| compound | symmetry | theory | calculated band gap [eV] |
|---|---|---|---|
| VNi7 | P-6m2 | DFT-r2SCAN | 0.00 |